Calculated properties

| Compound | Space group | Functional | Result |
|---|---|---|---|
| Au2SiSe3 | Cmc21 | PET-OMAD-S (machine-learned potential) | shear modulus (Hill average) 9.56 GPa; Young's modulus (Hill average) 24.29 GPa; Poisson's ratio (Hill average) 0.271; longitudinal speed of sound in a polycrystal 2.031 km/s; transverse speed of sound in a polycrystal 1.139 km/s; elastic Debye temperature 129.5 K |
| SnSc2MgO6 | P-6m2, No. 187 | SevenNet-0 (machine-learned potential) | shear modulus (Hill average) 43.90 GPa; Young's modulus (Hill average) 120.0 GPa; elastic constant C11 204.5 GPa; elastic constant C12 158.9 GPa; elastic constant C13 102.9 GPa; elastic constant C33 214.5 GPa |